First-principles data

Experiment gives undoped BiSBr (Pnma) an optical gap of 1.96 eV (optical absorption).
Q: What does RS-DDH give for a neutral vacancy on the sulfur sublattice (V_S) in monoclinic BiSBr (bismuth sulfobromide) (P21/m, monoclinic) (24-atom cell)?
A: The computed largest Eg near the Fermi energy is 2.000 eV and the computed energy gap between occupied and unoccupied states is 2.000 eV.